DFT results

| crystal | symmetry | system | theory | work function Φ [eV] |
|---|---|---|---|---|
| orthorhombic ZrFeGe2 | Pbam, #55 | (001) surface | r²SCAN | 4.96 |